## 3C-SiC (F-43m), Au on Si's site, 3C polytype, charge +2, spin 1/2, about C3v symmetry, nucleus: Si with 4 C at 1.88 to 1.89 Å, 3.43 Å from the atom with the most spin, mean of 3 alike
DD-PBE0 on HSE06 geometries results
remark: the isotropic part lacks core polarization
isotropic hyperfine interaction with the ²⁹Si nucleus: 2.44 MHz
axial spin-dipolar term b of the ²⁹Si A-tensor (A∥ = a_iso + 2b): -0.22 MHz

## diamond cubic Si (Fd-3m), Au on Si's site next to interstitial Fe, charge +1, spin 1, about Cs symmetry, nucleus: Si with 4 Si at 2.34 to 2.36 Å, 5.93 Å from the atom with the most spin
DD-PBE0 on HSE06 geometries results
remark: may be spin-contaminated; the isotropic part lacks core polarization
isotropic hyperfine interaction with the ²⁹Si nucleus: 5.71 MHz
axial spin-dipolar term b of the ²⁹Si A-tensor (A∥ = a_iso + 2b): 1.88 MHz